r²SCAN gives CsCaBi [Pnma] a theoretical density of 5.04 g/cm3, a decomposition energy ΔE_d (compound minus competing phases) of 67 meV atom⁻¹ and an E_coh of 2.54 eV atom⁻¹. GGA-PBE predicts that Nb₄ReOs₃ [Im3̄m] has a theoretical density of 14.44 g/cm3, a decomposition energy ΔE_d (compound minus competing phases) of 66 meV atom⁻¹, an E_coh of 7.79 eV atom⁻¹ and a density of states at the Fermi level of 0.95 per eV per atom. GGA-PBE gives hexagonal Li3P [P63/mmc] a total magnetic moment per atom of 0.00 Bohr magnetons per atom. r2SCAN+D4 gives GaGe2Br4Cl3 [P-1] a theoretical density of 3.47 g/cm3 and a decomposition energy ΔE_d (compound minus competing phases) of 15 meV atom⁻¹. GGA-PBE gives Hf3PtN [Pm-3m] an atomic volume of 16.8 Å3/atom. DD-r2SCANH with spin-orbit coupling predicts that LiCaAuC₄ [C2] has an excess of the smallest direct bandgap over the fundamental bandgap at the DD-r2SCANH level of 0.36 eV. r2SCAN+U predicts that Fe2V2O5F3 [Pm] has a theoretical density of 4.51 g/cm3. HSE predicts that ScB₂CO₆ [P1̄] has a calculated smallest direct gap of 4.88 eV.